{"compound": "KTaI₃Cl₃", "space_group": "R3m", "method": "r²SCAN+rVV10", "distance to the next valence band [eV]": 0.00}
{"compound": "tetragonal scheelite lutetium niobate", "method": "r²SCAN", "distance to the next valence band [eV]": 0.00}